Simulation summary

hydroxyl-terminated hexagonal La<sub>2</sub>O<sub>3</sub>(0001) with a surface OH density of 10.0 nm⁻², surface O atom (bonded to 2 La, and to Zr of the adsorbate; 0.2 Å below the adsorbate-free surface's top heavy atom) beside the adsorbed product of the step O-Zr(NMe2)3* + H2O → O-Zr(NMe2)2(OH)* + HNMe2 (earlier: Zr(NMe2)4 binds at O-H and loses NMe2 as HNMe2), adsorbed at a surface density of 0.83 × 10¹⁴ per cm² by r²SCAN+rVV10 (remark: one of several forms of this termination; the surface is metastable, as it has a lower form; the product may have lower forms) -> shortest O–La bond 2.40 Å, max. O-La bond distance 2.42 Å, O–Zr bond length to the adsorbate 1.99 Å